With HSE06, we obtain for the (112̄0) surface plane of trigonal HgS₂SeZn₂ [P3m1] (slab thickness = 7.9 Å) an ionisation energy of 6.41 eV. With PBEsol, we obtain for Sc6Sn2O [Fm-3m] a min. optical phonon freq. at Γ (imag. as negative) of 101.7 cm⁻¹.